According to r²SCAN+rVV10, Ba3SiBr2 (Immm) has an electrons per atom (filled shells, Ba 5p) of 5.9, a band centre from the Fermi level (filled shells, Ba 5p) of -14.17 eV, an electrons per atom (filled shells, Si 3p) of 4.4, a band centre from the Fermi level (filled shells, Si 3p) of -0.61 eV, an electrons per atom (filled shells, Br 4p) of 5.8 and a band centre from the Fermi level (filled shells, Br 4p) of -5.51 eV.